formula	system	method	remark	q_Bader of the reacting Ni atom at the transition state [e]	q_Bader of the reacting C atom at the transition state [e]	q_Bader of the reacting H atom at the transition state [e]
adsorbate-free (010) face of NiSi (Miller indices referred to the Pnma cell with b shortest)	reaction Ru(EtCp)2 → C14H17Ru* + H* (by C-H scission; Ru(EtCp)2 = bis(ethylcyclopentadienyl)ruthenium), supercell area of 1.13 nm²	r2SCAN+rVV10	crowded by its periodic images; the slab has a lower form	-0.13	-0.20	-0.03